{"formula": "Ag2Al6AsP3S4", "sg": "Pmc21", "xc": "r2SCAN meta-GGA", "density [g/cm³]": 3.29, "energy above competing phases [meV/atom]": 27, "cohesive energy [eV/atom]": 4.06}
{"formula": "Zn8Ga3CrO8N4", "sg": "P1", "case": "(1-10) surface", "xc": "r2SCAN meta-GGA", "surface energy [J/m2]": 1.28}